## Rb2AgInBr6 in P21/c
r2SCAN+rVV10 results
hole mass (along b): 0.85 m_e
hole mass (at 2° from a): 0.95 m_e
hole mass (at 2° from the normal to the ab plane): 1.2 m_e